Calculated properties

At the GGA-PBEsol level, moganite (SiO2) (C2/c) shows a computed VBM–CBM gap of 5.67 eV. In experiments on SiO2 (phase not stated), the band gap is 9.0 eV (300 K).

At the GW (G₀W₀@PBE) level, O8SnZr3 (I-42m, tetragonal) shows a computed VBM–CBM gap of 5.01 eV.